DFT results

* amorphous ternary oxide containing indium and zinc in a mole ratio of 1 to 5, O atom (bonded to 1 In and 3 Zn; to 1 In and 2 Zn without the defect; 2.78 Å from the defect) at interstitial H (charge -1; as a hydroxyl; nearest metals Zn at 2.4 Å, Zn at 2.4 Å, Zn at 2.6 Å, Zn at 2.8 Å and In at 2.9 Å): HSE06 on r2SCAN geometries (remark: such values missed their lab check; a learned potential made the glass; it may ionize in a larger cell; metals trap two of the electrons, and in HSE06 such forms are almost never as stable as charge +1) C_Q(¹⁷O) 2.72 MHz